## L12 Pt3Ti [Pm-3m]
HSE06 results
⟨v_F⟩: 3.543 10⁵ m/s

## InTlCl4Br2 [P1]
r2SCAN results
remark: doubtful: it includes the strain energy of another functional's geometry
formation energy from the elements: -1.1 eV atom⁻¹

## Ga2AlPAs2 [I-4m2], -0.8% biaxial strain in the (001) plane
r2SCAN results
strain perpendicular to the (001) plane: 0.710 %

## NbVFe [Imma], +2.4% biaxial strain in the (010) plane
PBEsol+SOC results
magnetic moment per atom: 0.3 μB per atom